Hg2SiSe4 in I-42m, carriers: holes, per-atom: 0.1 by PBEsol -> superconducting temperature with 0.1 holes per atom 6.2 K, superconducting temperature by anisotropic theory with 0.1 holes per atom 6.8 K, electron-phonon coupling λ with 0.1 holes per atom 1.24, logarithmic mean energy of the phonons that couple with 0.1 holes per atom 5.7 meV